compound & case & method & remark & result \\
\hline
Si–N bond cleavage in Si(NH2)2(OH)-NHSiH3 (silicon nitride cluster model) via acid hydrolysis with aqueous H3O⁺ & 2 added explicit waters, c(etchant) = 1 mol/L, along the associative path & r2SCAN-D4/SMD//B3LYP-D4 & this method missed its lab check; probably overstates the barrier, as another protonated group would leave first; ωB97M-V's Si-N barriers are far below those from measured etch rates & activation free energy at 25 °C (largest rise from the reactants or any earlier minimum) 46.9 kJ mol⁻¹; log10 k (Eyring, per bond, k in s⁻¹, 25 °C, 1 M etchant) 4.6 \\
water-induced Si–Si bond scission in the Si(SiH3)(OH)2-SiH3 cluster model of silicon in aqueous solution & neat H₂O, 2 added explicit H₂O, direct route other than the lowest-lying one located, no intermediate adduct & DLPNO-CCSD(T)/CBS//B3LYP-D4 plus ωB97M-V/SMD solvation & this method missed its lab check & activation free energy at 25 °C (largest rise from the reactants or any earlier minimum) 116.1 kJ mol⁻¹ \\
the aqueous cleavage of the Si-H bond of Si(SiH3)3-H (a cluster model of silicon) by water & 6 further explicit waters, in pure water, direct path with no adduct & r2SCAN-D4/SMD//B3LYP-D4 & this method missed its lab check & activation free energy at 25 °C (largest rise from the reactants or any earlier minimum) 127.9 kJ mol⁻¹; lg(k/s⁻¹) per bond from Eyring theory in pure H2O at 25 °C -9.6 \\
the aqueous cleavage of the Zn-O bond of Zn(OH)(H2O)2-OZn(OH)(H2O)2 (a cluster model of an oxide of In, Ga, Zn or Sn, such as IGZO or ITO) by HF with H3O⁺ & 3 further explicit waters, etchant at 1 mol/L, its parts already together, a path on which the metal first binds the new group & r2SCAN-D4/SMD//B3LYP-D4 & this method missed its lab check; the metal has fewer neighbors than in many solids, so may react far more easily than its film; the metal may hold too few waters; ωB97M-V's barriers on metals are below measured ones; forms with a further bridge, which can be much lower, were left out & activation free energy at 25 °C (largest rise from the reactants or any earlier minimum) 32.5 kJ mol⁻¹; log10 of the Eyring rate constant per bond (s⁻¹) at 25 °C and 1 M preassociated etchant 7.1 \\
Al-As bond breaking by acid hydrolysis (H3O⁺, aqueous) in the Al(OH)2(H2O)-AsH2 cluster model of AlAs & hydrolytic alternative pathway (not the lowest found), 3 added explicit waters, etchant concentration 1 M & r2SCAN-D4/SMD//B3LYP-D4 & this method missed its lab check; the metal has fewer neighbors than in many solids, so may react far more easily than its film; the metal may hold too few waters; ωB97M-V's barriers on metals are below measured ones & activation free energy at 25 °C (largest rise from the reactants or any earlier minimum) 38.7 kJ mol⁻¹ \\
the aqueous cleavage of the Si-N bond of Si(OPO(OH)2)(OH)2-NHSiH3 (a cluster model of nitride in phosphoric acid) by HO2⁻ (keeping its O-O bond) & 3 further explicit waters, etchant at 1 mol/L, an alternative to the lowest path found, associative path & PBE0-D3(BJ)/SMD//B3LYP-D4 & this method missed its lab check; ωB97M-V's Si-N barriers are far below those from measured etch rates & activation free energy at 25 °C (largest rise from the reactants or any earlier minimum) 70.1 kJ mol⁻¹ \\
oxidation of the Si-H bond of Si(OSiH3)2(SiH3)-H by H2O2 in aqueous NH3-containing solution, Si(OSiH3)2(SiH3)-H modelling native SiOx on Si & extra explicit H2O: 3, etchant: 1 M and preassociated, oxidation: multistep & ωB97M-V/C-PCM//B3LYP-D4 & this method missed its lab check; probably too high, as this functional overestimates saddles with a long O-O bond & activation free energy at 25 °C (largest rise from the reactants or any earlier minimum) 89.4 kJ mol⁻¹; log10 of the Eyring rate constant per bond (s⁻¹) at 25 °C and 1 M preassociated etchant -2.9 \\
wet etching of the B-O bond of [BF3-OSiH3]⁻ by water (cluster model of borosilicate glass) & 3 further explicit waters, in pure water, an alternative to the lowest path found, dissociative path & ωB97M-V/SMD//B3LYP-D4 & this method missed its lab check; rough, as a constrained structure stands in for a saddle & activation free energy at 25 °C (largest rise from the reactants or any earlier minimum) 166.1 kJ mol⁻¹ \\